When the gas-phase protolysis GeH4 + HN(CH3)2 → GeH3N(CH3)2 + H2 is calculated with transition-state theory with Eckart tunneling on ωB97M-V//ωB97X-D3(BJ) (remark: this method missed its lab check on rates), the log10(k<sub>∞</sub>/k<sub>coll</sub>) at 100 °C is -28.8, the log10(k<sub>∞</sub>/k<sub>coll</sub>) at 200 °C is -23.6, the log10(k<sub>∞</sub>/k<sub>coll</sub>) at 300 °C is -20.2 and the log10(k<sub>∞</sub>/k<sub>coll</sub>) at 400 °C is -17.7.

When the gas-phase ligand exchange IrCl(CO)3 + Si2H6 → IrH(CO)3 + SiH3SiH2Cl is calculated with transition-state theory with Eckart tunneling on ωB97M-V//ωB97X-D3(BJ) (remark: not checked against measurements), the log10(k<sub>∞</sub>/k<sub>coll</sub>) at 100 °C is -10.2, the log10(k<sub>∞</sub>/k<sub>coll</sub>) at 200 °C is -9.3, the log10(k<sub>∞</sub>/k<sub>coll</sub>) at 300 °C is -8.7 and the log10(k<sub>∞</sub>/k<sub>coll</sub>) at 400 °C is -8.2.

When the oxidative addition reaction IrCl(CO)<sub>3</sub> + SiH<sub>2</sub>Cl<sub>2</sub> → Ir(SiH<sub>2</sub>Cl)Cl<sub>2</sub>(CO)<sub>3</sub> in the gas phase is calculated with transition-state theory with Eckart tunneling on ωB97M-V//ωB97X-D3(BJ) (remark: this method missed its lab check on rates; may be far slower at low pressure), the log10(k<sub>∞</sub>/k<sub>coll</sub>) at 100 °C is -20.4, the log10(k<sub>∞</sub>/k<sub>coll</sub>) at 200 °C is -17.4, the log10(k<sub>∞</sub>/k<sub>coll</sub>) at 300 °C is -15.4 and the log10(k<sub>∞</sub>/k<sub>coll</sub>) at 400 °C is -13.9.

When the gas-phase reaction Ru(acac)2(CO) + SiH3OH → RuH(OSiH3)(acac)2(CO) (second reactant: a molecular model of a lone silanol, in its smallest model; surface modeled: silica; acac: acetylacetonate) is calculated with transition-state theory with Eckart tunneling on ωB97M-V//ωB97X-D3(BJ) (remark: not checked against measurements), the log10(k<sub>∞</sub>/k<sub>coll</sub>) at 100 °C is -23.3, the log10(k<sub>∞</sub>/k<sub>coll</sub>) at 200 °C is -19.6, the log10(k<sub>∞</sub>/k<sub>coll</sub>) at 300 °C is -17.3 and the log10(k<sub>∞</sub>/k<sub>coll</sub>) at 400 °C is -15.6.

We ran transition-state theory with Eckart tunneling on ωB97M-V//ωB97X-D3(BJ) on the bimolecular gas-phase abstraction step CF<sub>3</sub> + Ga(C<sub>2</sub>H<sub>5</sub>)<sub>3</sub> → CHF<sub>3</sub> + Ga(C<sub>2</sub>H<sub>4</sub>)(C<sub>2</sub>H<sub>5</sub>)<sub>2</sub> and found that its log10(k<sub>∞</sub>/k<sub>coll</sub>) at 100 °C is -7.2, its log10(k<sub>∞</sub>/k<sub>coll</sub>) at 200 °C is -6.9, its log10(k<sub>∞</sub>/k<sub>coll</sub>) at 300 °C is -6.6 and its log10(k<sub>∞</sub>/k<sub>coll</sub>) at 400 °C is -6.4.

We ran transition-state theory with Eckart tunneling on ωB97M-V//ωB97X-D3(BJ) on the gas-phase abstraction Mo(PhMe)2 + CH3 → Mo(cyclo[C(CH2)CHCHCHCHCH])(PhMe) + CH4 (remark: not checked against measurements) and found that its log10(k<sub>∞</sub>/k<sub>coll</sub>) at 100 °C is -10.1, its log10(k<sub>∞</sub>/k<sub>coll</sub>) at 200 °C is -9.1, its log10(k<sub>∞</sub>/k<sub>coll</sub>) at 300 °C is -8.3 and its log10(k<sub>∞</sub>/k<sub>coll</sub>) at 400 °C is -7.6.

We ran transition-state theory with Eckart tunneling on ωB97M-V//ωB97X-D3(BJ) (ωB97X-V for some structures) on the gas-phase reaction between RuCl2(CO)3 and CH3 yielding RuCl(CO)3 and CH3Cl by abstraction (remark: not checked against measurements) and found that its log10(k<sub>∞</sub>/k<sub>coll</sub>) at 100 °C is -6.3, its log10(k<sub>∞</sub>/k<sub>coll</sub>) at 200 °C is -5.9, its log10(k<sub>∞</sub>/k<sub>coll</sub>) at 300 °C is -5.6 and its log10(k<sub>∞</sub>/k<sub>coll</sub>) at 400 °C is -5.4.

We ran transition-state theory with Eckart tunneling on ωB97M-V//ωB97X-D3(BJ) on the gas-phase insertion Si(CH3)3(N(CH3)2) + GeH2 → CH3GeH2Si(CH3)2N(CH3)CH3 (remark: this method missed its lab check on rates; may be far slower at low pressure) and found that its log10(k<sub>∞</sub>/k<sub>coll</sub>) at 100 °C is -14.3, its log10(k<sub>∞</sub>/k<sub>coll</sub>) at 200 °C is -12.6, its log10(k<sub>∞</sub>/k<sub>coll</sub>) at 300 °C is -11.4 and its log10(k<sub>∞</sub>/k<sub>coll</sub>) at 400 °C is -10.6.

We ran transition-state theory with Eckart tunneling on ωB97M-V//ωB97X-D3(BJ) on the gas-phase abstraction V(N(CH3)2)4 + H → V(CH3NCH2)(N(CH3)2)3 + H2 (remark: not checked against measurements) and found that its log10(k<sub>∞</sub>/k<sub>coll</sub>) at 100 °C is -3.0, its log10(k<sub>∞</sub>/k<sub>coll</sub>) at 200 °C is -2.8, its log10(k<sub>∞</sub>/k<sub>coll</sub>) at 300 °C is -2.5 and its log10(k<sub>∞</sub>/k<sub>coll</sub>) at 400 °C is -2.4.

When the gas-phase metathesis MoF<sub>5</sub> + Al(N(CH<sub>3</sub>)<sub>2</sub>)3 → Mo(N(CH<sub>3</sub>)<sub>2</sub>)F<sub>4</sub> + Al(N(CH<sub>3</sub>)<sub>2</sub>)2F is calculated with transition-state theory with Eckart tunneling on ωB97M-V//ωB97X-D3(BJ) (remark: not checked against measurements; in ωB97M-V at 300 °C it's limited by collisions, so only an upper bound; a lower saddle may exist; overstated, as the saddle lies below the reactants; the pair may be trapped as a complex), the log10(k<sub>∞</sub>/k<sub>coll</sub>) at 100 °C is 0.0, the log10(k<sub>∞</sub>/k<sub>coll</sub>) at 200 °C is 0.0, the log10(k<sub>∞</sub>/k<sub>coll</sub>) at 300 °C is 0.0 and the log10(k<sub>∞</sub>/k<sub>coll</sub>) at 400 °C is 0.0.

When the gas-phase ligand exchange Cu(dmap)2 + AlH(CH3)2 → CuH(dmap) + Al(dmap)(CH3)2 (dmap: 1-dimethylamino-2-propoxide) is calculated with transition-state theory with Eckart tunneling on ωB97M-V//ωB97X-D3(BJ) (remark: not checked against measurements; in ωB97M-V at 300 °C it's limited by collisions, so only an upper bound; overstated, as the saddle lies below the reactants; the pair may be trapped as a complex), the log10(k<sub>∞</sub>/k<sub>coll</sub>) at 100 °C is 0.0, the log10(k<sub>∞</sub>/k<sub>coll</sub>) at 200 °C is 0.0, the log10(k<sub>∞</sub>/k<sub>coll</sub>) at 300 °C is 0.0 and the log10(k<sub>∞</sub>/k<sub>coll</sub>) at 400 °C is 0.0.

When the gas-phase abstraction Ru(cymene)(tmm) + F → Ru(cyclo[C(CH(CH3)2)CHCHC(CH2)CHCH])(tmm) + HF (cymene: p-cymene, tmm: trimethylenemethane) is calculated with transition-state theory with Eckart tunneling on ωB97M-V//ωB97X-D3(BJ) (remark: not checked against measurements; in ωB97M-V at 300 °C it's limited by collisions, so only an upper bound; overstated, as the saddle lies below the reactants), the log10(k<sub>∞</sub>/k<sub>coll</sub>) at 100 °C is 0.0, the log10(k<sub>∞</sub>/k<sub>coll</sub>) at 200 °C is 0.0, the log10(k<sub>∞</sub>/k<sub>coll</sub>) at 300 °C is 0.0 and the log10(k<sub>∞</sub>/k<sub>coll</sub>) at 400 °C is 0.0.

We ran transition-state theory with Eckart tunneling on ωB97M-V//ωB97X-D3(BJ) on the gas-phase oxidative addition WCp2 + SiH4 → WH(SiH3)Cp2 (remark: this method missed its lab check on rates; spin-contaminated; needs a change of spin, so may be far slower; another path, which needs no crossing of spins, may set the rate; may be far slower at low pressure; strong spin-orbit coupling is left out) and found that its high-pressure-limit log₁₀(reaction efficiency per collision) on the singlet PES at 100 °C is -7.9, its high-pressure-limit log₁₀(reaction efficiency per collision) on the singlet PES at 200 °C is -7.0, its high-pressure-limit log₁₀(reaction efficiency per collision) on the singlet PES at 300 °C is -6.3 and its high-pressure-limit log₁₀(reaction efficiency per collision) on the singlet PES at 400 °C is -5.8.

We ran transition-state theory with Eckart tunneling on ωB97M-V//ωB97X-D3(BJ) on the gas-phase proton-transfer reaction GeH<sub>3</sub>F + HF → GeH<sub>2</sub>F<sub>2</sub> + H<sub>2</sub> (remark: this method missed its lab check on rates) and found that its log10(k<sub>∞</sub>/k<sub>coll</sub>) at 100 °C is -20.9, its log10(k<sub>∞</sub>/k<sub>coll</sub>) at 200 °C is -17.2, its log10(k<sub>∞</sub>/k<sub>coll</sub>) at 300 °C is -14.8 and its log10(k<sub>∞</sub>/k<sub>coll</sub>) at 400 °C is -13.1.

When the gas-phase ligand exchange Rh(acac)(cod) + SiH(CH3)3 → RhH(cod) + Si(CH3)3(OC(CH3)(CHC(CH3)(O))) (acac: acetylacetonate, cod: 1,5-cyclooctadiene) is calculated with transition-state theory with Eckart tunneling on ωB97M-V//ωB97X-D3(BJ) (remark: not checked against measurements), the log10(k<sub>∞</sub>/k<sub>coll</sub>) at 100 °C is -18.9, the log10(k<sub>∞</sub>/k<sub>coll</sub>) at 200 °C is -16.3, the log10(k<sub>∞</sub>/k<sub>coll</sub>) at 300 °C is -14.6 and the log10(k<sub>∞</sub>/k<sub>coll</sub>) at 400 °C is -13.3.

When the gas-phase protolysis Pt(MeCp)(CH3)3 + (CH3)2NNH2 → Pt(CH3N(CH3)NH)(MeCp)(CH3)2 + CH4 is calculated with transition-state theory with Eckart tunneling on ωB97M-V//ωB97X-D3(BJ) (remark: this method missed its lab check on rates), the log10(k<sub>∞</sub>/k<sub>coll</sub>) at 100 °C is -33.6, the log10(k<sub>∞</sub>/k<sub>coll</sub>) at 200 °C is -28.2, the log10(k<sub>∞</sub>/k<sub>coll</sub>) at 300 °C is -24.5 and the log10(k<sub>∞</sub>/k<sub>coll</sub>) at 400 °C is -21.9.